Calculated properties

At the r²SCAN+SOC level, YHfCu4Al2 in P-6m2 shows a formation energy of -0.39 eV per atom.